DFT results

crystal	symmetry	system	theory	remark	net spin moment [μB per atom]
(10-10) trigonal Fe4Co surface	P-3m1	8.4 Å thick film	PBEsol	doubtful	0.6
PtHg	-	(110) thin film, approx. thickness 8 Å, Mn instead of the outermost Hg	r2SCAN	-	1.2
cubic Ba2TbSbO6	Fm-3m	-	r2SCAN	-	0.6
VMn5Ga4	P4/mmm	-	r2SCAN	doubtful	1.3
monoclinic VAlO3	P21/m	-	LDA	not the ground state	0.4
trirutile Ta2VO6	-	-	PBEsol+U	not the ground state	0.3
orthorhombic UO2Br	Cmcm	free-standing 2D crystal, 1L nanosheet	rVV10	-	0.2
(110) cubic Mn2FeGa surface	Fm-3m	4.1 Å thick film	HSE12	-	2.7
monoclinic Mn3Rh2Se8	C2/m	-	r2SCAN	not the ground state	0.8
monoclinic MnTe2S6	C2/m	-	HSE06	-	0.3
iron(II) diphosphate	-	(010) thin film, approx. thickness 12 Å, Cr instead of the outermost Fe	HISS	-	0.7
trigonal Cs2FeF6	P-3m1	-	PBEsol	-	0.4
(10-10) hexagonal MnCoGe surface	P-62m	15.8 Å thick film	PBEsol	-	1.3
orthorhombic Co2Pt2Cu	Imm2	-	r2SCAN	-	0.9
orthorhombic KSmF4	Pnma	-	PBEsol	-	0.8
VPd	Pnma	(100) surface, 9.2 Å film	HSE06	-	1.2